Computed values

Compound	Space group	Case	Theory	Remark	Result	measured
ordered AlAs<sub>0.5</sub>Sb<sub>0.5</sub>	No. 115	-	WC	-	hole effective mass m<sub>h</sub>* harmonically averaged over directions 0.189 m₀	-
ordered Sn<sub>0.75</sub>Si<sub>0.25</sub>O<sub>2</sub>	No. 65	pressure: 10 GPa	AM05	-	hole effective mass m<sub>h</sub>* harmonically averaged over directions 1.471 m₀	-
TiWO5	I4mm	on the lattice of SnWO5	DFT (PBE)	doubtful	hole effective mass m<sub>h</sub>* harmonically averaged over directions 1.579 m₀	-
In2Ga3AsN4	P1	+0.8% uniaxial strain along [001]	r2SCAN meta-GGA	-	hole effective mass m<sub>h</sub>* harmonically averaged over directions 0.183 m₀	-
Sc<sub>3</sub>In<sub>2</sub>AlN<sub>6</sub>	No. 156	under biaxial strain of +1.5% in the (0001) plane, other dimensions fixed	DFT (PBEsol)	-	hole effective mass m<sub>h</sub>* harmonically averaged over directions 0.559 m₀; E(ε) − E(0) 7.568 meV atom⁻¹; mean in-plane stress σ<sub>∥</sub> (positive = tensile) 7.289 GPa	-
Ba2HgB2O6	R-3m	-	DFT (PBE)	doubtful	hole effective mass m<sub>h</sub>* harmonically averaged over directions 1.451 m₀	-
BaSr<sub>2</sub>Sb<sub>2</sub>	No. 36	-	PBE+D3	doubtful: it relaxed to a cell whose proportions differ from the given one's by over 8%	hole effective mass m<sub>h</sub>* harmonically averaged over directions 0.357 m₀	-
4H-zinc sulfide	No. 186	under biaxial strain of +3% in the (0001) plane, other dimensions fixed	r2SCAN meta-GGA	-	hole effective mass m<sub>h</sub>* harmonically averaged over directions 0.441 m₀; mean in-plane stress σ<sub>∥</sub> (positive = tensile) 5.045 GPa	unstrained ZnS (phase not stated): hole mass 0.58 m_e (300 K, zincblende and wurtzite not distinguished)
ordered In<sub>0.5</sub>Ga<sub>0.5</sub>Se<sub>0.25</sub>Te<sub>0.75</sub>	No. 42	biaxial ε<sub>∥</sub> = +3%, (100) plane	DFT (PBE)	-	hole effective mass m<sub>h</sub>* harmonically averaged over directions 0.400 m₀; E(ε) − E(0) 5.174 meV atom⁻¹; mean in-plane stress σ<sub>∥</sub> (positive = tensile) 0.836 GPa	-
B1 rubidium fluoride	-	biaxial ε<sub>∥</sub> = -1%, (110) plane	RPBE+D3	doubtful	hole effective mass m<sub>h</sub>* harmonically averaged over directions 3.910 m₀	-
magnesium metasilicate	No. 12	+0.75% uniaxial strain parallel to [010]	DFT (PBEsol)	-	hole effective mass m<sub>h</sub>* harmonically averaged over directions 2.586 m₀; E(ε) − E(0) 0.531 meV atom⁻¹; stress along the uniaxial loading direction (positive for tension) 2.233 GPa	-
aluminum niobate	No. 44	-	DFT (PBEsol)	doubtful	hole effective mass m<sub>h</sub>* harmonically averaged over directions 1.587 m₀	-
ZrPtSn	F-43m	-	r2SCAN meta-GGA	-	hole effective mass m<sub>h</sub>* harmonically averaged over directions 0.427 m₀	-
ordered Cd<sub>0.5</sub>Mg<sub>0.5</sub>Te	No. 156	biaxial ε<sub>∥</sub> = -1.6%, (0001) plane	PBE+D3(BJ)	-	hole effective mass m<sub>h</sub>* harmonically averaged over directions 0.303 m₀; E(ε) − E(0) 3.828 meV atom⁻¹; mean in-plane stress σ<sub>∥</sub> (positive = tensile) -1.083 GPa	-
ordered Mg<sub>0.2</sub>Zn<sub>0.8</sub>O	No. 119	pressure: 7.5 GPa	SCAN	-	hole effective mass m<sub>h</sub>* harmonically averaged over directions 0.788 m₀	-
WMo3S8	Imm2	-2% biaxial strain in the (010) plane	vdW-DF-C09	-	hole effective mass m<sub>h</sub>* harmonically averaged over directions 0.795 m₀	-
La4HfZr2O12	R-3	-1% uniaxial strain along [11-20]	DFT (PBE)	-	hole effective mass m<sub>h</sub>* harmonically averaged over directions 1.129 m₀	-
Pb2HfTiO6	P4mm	-	LDA+U	-	hole effective mass m<sub>h</sub>* harmonically averaged over directions 0.485 m₀	-
Cs2Pb2Br3I3	Pmmm	-	DFT (PBE)	-	hole effective mass m<sub>h</sub>* harmonically averaged over directions 0.121 m₀	-
Rb<sub>2</sub>Se<sub>3</sub>	No. 36	-2.25% uniaxial strain parallel to [010]	RPBE	doubtful	hole effective mass m<sub>h</sub>* harmonically averaged over directions 1.377 m₀	-
ordered W<sub>0.5</sub>Mo<sub>0.5</sub>O<sub>3</sub>	-	2D sheet	DFT (PBE)	-	hole effective mass m<sub>h</sub>* harmonically averaged over directions 1.240 m₀	-
Ba<sub>3</sub>HfTi<sub>2</sub>O<sub>9</sub>	No. 25	biaxial ε<sub>∥</sub> = -2.4%, (100) plane	DFT (PBE)	doubtful	hole effective mass m<sub>h</sub>* harmonically averaged over directions 1.274 m₀	-
TiSn<sub>4</sub>S<sub>8</sub>Se<sub>2</sub>	No. 156	-	WC	doubtful: the gap is so narrow that the bands may be inverted	hole effective mass m<sub>h</sub>* harmonically averaged over directions 0.572 m₀	-
MgCdGe2P4	I-4	-1.2% biaxial strain in the (001) plane	revTPSS	doubtful: the result may have an error that comes from the set-up or the analysis	hole effective mass m<sub>h</sub>* harmonically averaged over directions 0.314 m₀	-
LiI	P63mc	-2.25% biaxial strain in the (0001) plane	GLLB-SC	-	hole effective mass m<sub>h</sub>* harmonically averaged over directions 0.977 m₀	-
ordered CdS<sub>0.5</sub>Se<sub>0.5</sub>	No. 8	+3% shear, axes [100] and [010]	DFT (PBE)	-	hole effective mass m<sub>h</sub>* harmonically averaged over directions 0.251 m₀; E(ε) − E(0) 1.108 meV atom⁻¹; τ<sub>shear</sub> 0.424 GPa	-
magnesium titanate	No. 99	-	r2SCAN meta-GGA	doubtful	hole effective mass m<sub>h</sub>* harmonically averaged over directions 1.386 m₀	-
YSc<sub>2</sub>In<sub>2</sub>N<sub>5</sub>	No. 160	+0.75% uniaxial strain parallel to [11-20]	DFT (PBEsol)	-	hole effective mass m<sub>h</sub>* harmonically averaged over directions 0.407 m₀; E(ε) − E(0) 0.610 meV atom⁻¹; stress along the uniaxial loading direction (positive for tension) 2.234 GPa	-
CsSbP<sub>2</sub>O<sub>8</sub>	No. 147	+1.6% uniaxial strain parallel to [0001]	DFT (PBEsol)	-	hole effective mass m<sub>h</sub>* harmonically averaged over directions 2.405 m₀; E(ε) − E(0) 0.208 meV atom⁻¹; stress along the uniaxial loading direction (positive for tension) 0.510 GPa	-
ordered InSe<sub>0.25</sub>S<sub>0.75</sub>	No. 164	-	PBE+D3(BJ)	-	hole effective mass m<sub>h</sub>* harmonically averaged over directions 0.225 m₀	-
lead zirconate	No. 99	biaxial ε<sub>∥</sub> = +2%, (001) plane	PW91	-	hole effective mass m<sub>h</sub>* harmonically averaged over directions 0.634 m₀	-
defect chalcopyrite CdAl2S4	I-4	-	WC	doubtful	hole effective mass m<sub>h</sub>* harmonically averaged over directions 2.086 m₀	-